Computed values

Calculations on a native C interstitial neighboring a native C interstitial in 4H-SiC (4H polytype, charge +1, Cs symmetry, atom: one of the defect's two C, with 2 C and 1 Si as neighbours) with r²SCAN yield a maximum eigenvalue of the atom's 3×3 on-site Hessian block (all other atoms frozen) of 86.7 eV/Å², an intermediate principal value of the onsite force-constant tensor Φii (all other atoms clamped) of 35.7 eV/Å² and a minimum principal value of the onsite force-constant tensor Φii (all other atoms clamped) of 7.51 eV/Å².